Simulation summary

Mg4SnSe4Te [R3m, No. 160]
functional: PBE
density: 4.689 g/cm³
mean distance to the nearest neighbour: 2.811 Å
lattice constant a: 4.020 Å
lattice constant c: 50.05 Å
mean distance from the Mg site to its 6 nearest neighbours: 2.810 Å

CaHgZnO3 [Cm, No. 8], pressure: 8 GPa
functional: PBEsol
density: 8.003 g/cm³
mean distance to the nearest neighbour: 2.096 Å
mean distance from the Ca site to its 4 nearest neighbours: 2.309 Å

Ga3NPAs [P3m1]
functional: PBEsol
density: 5.089 g/cm³
mean distance to the nearest neighbour: 2.171 Å
lattice constant a: 3.687 Å
lattice constant c: 9.118 Å
mean distance from the Ga site to its first shell of neighbours: 2.241 Å

Ce2ZrS6 [P-3m1]
functional: PBEsol
density: 4.842 g/cm³
mean distance to the nearest neighbour: 2.696 Å
lattice constant a: 4.591 Å
lattice constant c: 10.59 Å
mean distance from the S site to its first shell of neighbours: 2.963 Å

hexagonal K3Bi [P63/mmc]
functional: PBEsol
density: 3.070 g/cm³
mean distance to the nearest neighbour: 3.569 Å
lattice constant a: 6.122 Å
lattice constant c: 10.88 Å
mean distance from the Bi site to its 11 nearest neighbours: 3.791 Å
observed: density = 2.98 g/cm³ (hexagonal, calculated density), a = 6.178, c = 10.933 Å (LT, Na3As type, phase stable below 673 K)

TaO2 [Fm-3m, No. 225], pressure: 6 GPa
functional: PBEsol
density: 11.86 g/cm³
mean distance to the nearest neighbour: 2.131 Å
shortest distance from Ta to another atom: 2.131 Å
observed: TaO2 (tetragonal, rutile-related) at ambient pressure: density = 10.4 g/cm³

Al2TeSe [R3m]
functional: PBE+D3(BJ)
density: 3.942 g/cm³
mean distance to the nearest neighbour: 2.549 Å
lattice constant a: 3.903 Å
mean distance from the Al site to its 4 nearest neighbours: 2.565 Å

CuMnSeTe [Cm, No. 8]
functional: PBEsol
density: 7.205 g/cm³
mean distance to the nearest neighbour: 2.584 Å
lattice constant a: 6.431 Å
lattice constant b: 3.741 Å
lattice constant c: 6.570 Å
β of the conventional cell: 108.6 °

fcc Nb
functional: PBEsol
density: 8.536 g/cm³
mean distance to the nearest neighbour: 2.946 Å
lattice constant a: 4.166 Å
mean distance from the Nb site to its 12 nearest neighbours: 2.946 Å
observed: Nb (Im-3m): density = 8.57 g/cm³ (at STP)

ordered Si0.5Ge2.5Sb4 [Pm, No. 6]
functional: PBE
density: 5.102 g/cm³
mean distance to the nearest neighbour: 2.682 Å
lattice constant a: 10.99 Å
lattice constant b: 4.092 Å
lattice constant c: 11.27 Å
β of the conventional cell: 118.7 °

AuCu3-type ScIn3 [Pm-3m], -2% biaxial strain in the (001) plane
functional: PBEsol
density: 7.513 g/cm³
mean distance to the nearest neighbour: 3.084 Å
shortest distance from In to its first shell of neighbours: 3.084 Å
longest distance from In to its first shell of neighbours: 3.142 Å
strain normal to the (001) plane: 1.666 %

ordered Cd0.5Hg0.5Se [P4/mmm, No. 123]
functional: r2SCAN
density: 8.354 g/cm³
mean distance to the nearest neighbour: 2.858 Å
lattice constant a: 4.042 Å
lattice constant c: 5.729 Å
mean distance from the Se site to its 6 nearest neighbours: 2.860 Å

LaWAs3 [R-3c]
functional: PBEsol
density: 8.191 g/cm³
mean distance to the nearest neighbour: 2.599 Å
lattice constant a: 7.234 Å
lattice constant c: 14.69 Å
mean distance from the As site to its 2 nearest neighbours: 2.500 Å

Ru [P63/mmc, No. 194]
functional: PBE
remark: doubtful
density: 12.16 g/cm³
observed: Ru (hcp, P63/mmc): density = 12.3 g/cm³ (293 K)

BiSbTe2 [P3m1]
functional: PBE+D3(BJ)
density: 7.508 g/cm³
mean distance to the nearest neighbour: 3.060 Å
lattice constant a: 4.359 Å
lattice constant c: 23.62 Å
mean distance from the Te site to its first shell of neighbours: 3.137 Å

SrCaScGeO6 [F-43m, No. 216]
functional: PBEsol
density: 4.750 g/cm³
mean distance to the nearest neighbour: 2.066 Å
lattice constant a: 7.815 Å
mean distance from the Ge site to its 6 nearest neighbours: 1.871 Å

TaZrCu [I4mm, No. 107]
functional: PBEsol
density: 10.99 g/cm³
mean distance to the nearest neighbour: 2.766 Å
lattice constant a: 2.878 Å
lattice constant c: 12.24 Å
mean distance from the Ta site to its 13 nearest neighbours: 2.962 Å

ordered CdS0.25Se0.75 [Pmmm, No. 47]
functional: PBEsol
density: 6.898 g/cm³
mean distance to the nearest neighbour: 2.759 Å
lattice constant a: 3.933 Å
lattice constant b: 5.579 Å
lattice constant c: 7.884 Å
mean distance from the Cd site to its 6 nearest neighbours: 2.786 Å

Nb6RhPt [P4/mmm, No. 123]
functional: r2SCAN
density: 10.35 g/cm³
mean distance to the nearest neighbour: 2.742 Å
lattice constant a: 3.877 Å
lattice constant c: 9.127 Å
mean distance from the Nb site to its 12 nearest neighbours: 2.910 Å

rock salt CrN [Fm-3m, No. 225]
functional: PBEsol
remark: not the ground state
density: 6.618 g/cm³
mean distance to the nearest neighbour: 2.023 Å
lattice constant a: 4.046 Å
mean distance from the Cr site to its 6 nearest neighbours: 2.023 Å
observed: density = 6.12 g/cm³ (fcc), a = 4.14 Å (X-ray diffraction)

TaSi4C5 [Imm2, No. 44]
functional: r2SCAN
density: 5.312 g/cm³
mean distance to the nearest neighbour: 1.901 Å
lattice constant a: 3.112 Å
lattice constant b: 15.98 Å
lattice constant c: 4.442 Å
mean distance from the Ta site to its 4 nearest neighbours: 2.101 Å

PbSiCSn [P3m1, No. 156]
functional: PBE
density: 6.696 g/cm³
mean distance to the nearest neighbour: 2.254 Å
lattice constant a: 3.485 Å
lattice constant c: 8.631 Å
mean distance from the Pb site to its 4 nearest neighbours: 3.328 Å

Mg3S2Se [P3m1, No. 156]
functional: PBEsol
density: 2.524 g/cm³
mean distance to the nearest neighbour: 2.464 Å
lattice constant a: 4.059 Å
lattice constant c: 9.960 Å
mean distance from the Mg site to its 4 nearest neighbours: 2.488 Å

Lu2GaAlO6 [R3, No. 146]
functional: PBEsol
density: 8.542 g/cm³
mean distance to the nearest neighbour: 1.959 Å
lattice constant a: 5.251 Å
lattice constant c: 13.26 Å
mean distance from the Lu site to its 6 nearest neighbours: 2.223 Å

Pb [Im-3m, No. 229]
functional: PBE
density: 10.79 g/cm³
mean distance to the nearest neighbour: 3.460 Å
lattice constant a: 3.995 Å
shortest distance from Pb to another atom: 3.460 Å
observed: Pb (fcc, Fm-3m): density = 11.342 g/cm³ (293 K)

WGeSiO6 [P2, No. 3]
functional: r2SCAN
density: 4.409 g/cm³
mean distance to the nearest neighbour: 1.689 Å
lattice constant a: 4.602 Å
lattice constant b: 6.426 Å
lattice constant c: 5.247 Å
β of the conventional cell: 112.6 °

HfWC [P3m1]
functional: PBEsol
density: 15.04 g/cm³
mean distance to the nearest neighbour: 2.172 Å
lattice constant a: 3.093 Å
lattice constant c: 4.988 Å
mean distance from the W site to its 3 nearest neighbours: 2.141 Å

AlBNSb [P3m1, No. 156]
functional: rVV10
density: 4.492 g/cm³
mean distance to the nearest neighbour: 2.029 Å
lattice constant a: 3.191 Å
lattice constant c: 14.55 Å
mean distance from the Sb site to its 3 nearest neighbours: 2.562 Å

WAl2 [Fm-3m, No. 225]
functional: PBE
density: 6.939 g/cm³
mean distance to the nearest neighbour: 2.644 Å
lattice constant a: 6.106 Å
mean distance from the W site to its 8 nearest neighbours: 2.644 Å

Y2HfZrO7 [Cm]
functional: PBEsol
density: 5.290 g/cm³
mean distance to the nearest neighbour: 2.013 Å
lattice constant a: 6.874 Å
lattice constant b: 9.383 Å
lattice constant c: 5.525 Å
β of the conventional cell: 99.70 °

ordered Ga0.5Al0.5P [P3m1, No. 156]
functional: PBE
density: 3.157 g/cm³
mean distance to the nearest neighbour: 2.381 Å
lattice constant a: 3.884 Å
lattice constant c: 6.389 Å
mean distance from the P site to its 4 nearest neighbours: 2.384 Å

β-quartz SiO2, pressure: 4 GPa
functional: r2SCAN
density: 2.499 g/cm³
mean distance to the nearest neighbour: 1.599 Å
shortest distance from Si to another atom: 1.599 Å
observed: SiO2 (β-quartz, P6222) at ambient pressure: density = 2.53 g/cm³ (high-temperature phase)